Simulation summary

[DFT-r2SCAN] LuScSi₂O₇ (space group C2) (remark: doubtful: it includes the strain energy of another functional's geometry): enthalpy of mixing ΔH_mix from the C2/m end members Sc₂Si₂O₇ and Lu₂Si₂O₇ = 0.179 meV per atom